With ωB97M-V/SMD//B3LYP-D4, we obtain for Si–C scission (cluster: SiF3-CH3, model for: low-k OSG, etchant: HF, solvent: water) (2 additional explicit water molecules, 1 M etchant, associative mechanism) (remark: this method missed its lab check) a G_rel of the reactant complex (RC) at 25 °C, with the infinitely separated reactants set to zero of 29.8 kJ/mol, a Gibbs free energy difference ΔG at 25 °C of transition state 1 (Si-F formation accompanied by H transfer) with respect to the sum of the isolated reactants of 41.2 kJ/mol, a G(adduct intermediate) − G(separated reactants) at 25 °C of 36.1 kJ/mol, a Gibbs energy of the second transition state relative to the separated reactants (Si-O forms, Si-C breaks and 2 H transfers, 25 °C) of 142.6 kJ/mol and a relative Gibbs energy of the post-reaction complex (25 °C, separated reactants as zero) of -64.2 kJ/mol.
Calculations on the aqueous cleavage of the Si-O bond of SiF2-O in the ring SiF2O(SiH2O)2 (a cluster model of strained SiO2) by water (helped by H3PO4) (3 additional explicit water molecules, 1 M etchant, associative mechanism) with LC-ωPBE-D3(BJ)/SMD//B3LYP-D4 (remark: this method missed its lab check) yield a G_rel of the reactant complex (RC) at 25 °C, with the infinitely separated reactants set to zero of 19.1 kJ/mol, a first transition-state free energy referenced to the reactants at infinite separation (silicon–oxygen bond formation, 25 °C) of 50.8 kJ/mol, a ΔG(INT1, adduct) at 25 °C relative to separated reactants of 30.3 kJ/mol, a relative Gibbs energy of the adduct INT2 (25 °C, separated reactants as zero) of 38.5 kJ/mol and a relative Gibbs energy of the post-reaction complex (25 °C, separated reactants as zero) of 8.1 kJ/mol.
Calculations on the wet-etch step in which HF2⁻(aq) cleaves the Zn-O bond of Zn(OH)(H2O)2-OZn(OH)(H2O)2 (a cluster standing in for IGZO, ITO or another oxide of In, Ga, Zn or Sn) (3 extra explicit H2O, [etchant] = 1 M, incoming ligand coordinates to the metal first) with r2SCAN-D4/SMD//B3LYP-D4 (remark: this method missed its lab check; includes the metal's uptake of water; the metal may hold too few waters; forms with a further bridge, which can be much lower, were left out) yield a G_rel of the reactant complex (RC) at 25 °C, with the infinitely separated reactants set to zero of -40.0 kJ/mol, a first transition-state free energy referenced to the reactants at infinite separation (zinc–fluorine bond formation, 25 °C) of -27.6 kJ/mol, an intermediate free energy referenced to the free reactants (bond not yet broken, entering group other than water bonded to the metal, 25 °C) of -46.6 kJ/mol, a Gibbs energy of the second transition state relative to the separated reactants (Zn-O forms and Zn-O breaks, 25 °C) of -2.3 kJ/mol and a relative Gibbs energy of the post-reaction complex (25 °C, separated reactants as zero) of -32.3 kJ/mol.
Calculations on the Si–N bond-breaking reaction between H2PO4⁻ and a cluster mimicking silicon nitride (SiF3-N(SiH3)2) under aqueous conditions (3 additional explicit water molecules, 1 M etchant, associative mechanism) with LC-ωPBE-D3(BJ)/SMD//B3LYP-D4 (remark: this method missed its lab check) yield a G_rel of the reactant complex (RC) at 25 °C, with the infinitely separated reactants set to zero of 29.5 kJ/mol, a first transition-state free energy referenced to the reactants at infinite separation (silicon–oxygen bond formation, 25 °C) of 35.3 kJ/mol, a ΔG(INT1, adduct) at 25 °C relative to separated reactants of 32.7 kJ/mol, a G(TS2) − G(separated reactants) for H transfer at 25 °C of 30.4 kJ/mol, a relative Gibbs energy of the adduct INT2 (25 °C, separated reactants as zero) of -25.5 kJ/mol and a ΔG(isolated reactants → TS3) at 25 °C with the Si-O bond forming in TS3 of 9.2 kJ/mol.